According to GGA-PBE, the (001) surface of η-AuSn4 (Ccce) (6.4 Å film) has an electronic density of states near the Fermi level (within about 0.2 eV) of 0.393 states/eV per atom.
According to LDA, EuS (Fm-3m) (remark: doubtful) has an electronic density of states near the Fermi level (within about 0.2 eV) of 0.836 states/eV per atom and a spin polarization near the Fermi level of 80.94 %.
According to optB88-vdW, a (010) slab of ordered W$_{0.8}$Mo$_{0.2}$ (Fmmm) (4.5 Å film) (remark: doubtful) has an electronic density of states near the Fermi level (within about 0.2 eV) of 1.022 states/eV per atom.
At the GGA-PBEsol level, a (10$\bar{1}$0) slab of Pd$_3$PtTe$_4$ (P$\bar{3}$m1) (3.6 Å film) (remark: doubtful) shows an electronic density of states near the Fermi level (within about 0.2 eV) of 0.443 states/eV per atom.
According to GGA-PBEsol, a slab cut parallel to the (100) plane of vanadium dioxide (about 9 Å thick, with S for the outermost O) has an electronic density of states near the Fermi level (within about 0.2 eV) of 0.433 states/eV per atom, a spin polarization near the Fermi level of 60.04 % and a maximum spin magnetic moment on a single atom of 1.035 Bohr magnetons.
At the GGA-PBEsol level, a (11$\bar{2}$0) slab of VWCN (R3m) (7.6 Å film) shows an electronic density of states near the Fermi level (within about 0.2 eV) of 0.606 states/eV per atom.
At the PBE+D3(BJ) level, an atomically thin sheet of NbBiCl (P3m1) (1 layer) shows an electronic density of states near the Fermi level (within about 0.2 eV) of 0.545 states/eV per atom.
According to PW91, a sheet of TaMoS4 (Pm) (2 layers) has an electronic density of states near the Fermi level (within about 0.2 eV) of 0.468 states/eV per atom.
At the GGA-PBE level, a (001) slab of Ni$_3$Sn$_4$ (C2/m) (10.0 Å film) shows an electronic density of states near the Fermi level (within about 0.2 eV) of 0.582 states/eV per atom.
According to GGA-PBEsol, a (001) slab of AgCu (P4/nmm) (21.5 Å film) has an electronic density of states near the Fermi level (within about 0.2 eV) of 0.293 states/eV per atom.
At the GGA-PBEsol level, the (11-20) surface of AuAg (R-3m) (4.4 Å film) (remark: doubtful) shows an electronic density of states near the Fermi level (within about 0.2 eV) of 0.300 states/eV per atom.
According to GGA-PBEsol, ReRu (P$\bar{3}$m1) has an electronic density of states near the Fermi level (within about 0.2 eV) of 0.790 states/eV per atom and an average v$_F$ of 5.468 10⁵ m/s.
At the GGA-PBE level, a (001) slab of rock-salt niobium monocarbide (Fm$\bar{3}$m) (11.1 Å film) shows an electronic density of states near the Fermi level (within about 0.2 eV) of 0.361 states/eV per atom.
At the optB88-vdW level, Ge$_3$C (P3m1) shows an electronic density of states near the Fermi level (within about 0.2 eV) of 0.214 states/eV per atom and an average v$_F$ of 4.281 10⁵ m/s.
According to GGA-PBE, a slab cut parallel to the (001) plane of nickel hydride (about 9 Å thick, with Li for the outermost Ni) has an electronic density of states near the Fermi level (within about 0.2 eV) of 0.318 states/eV per atom.
According to GGA-PBEsol, a (110) slab of rock-salt cerium monosulfide (9.9 Å film) has an electronic density of states near the Fermi level (within about 0.2 eV) of 3.110 states/eV per atom.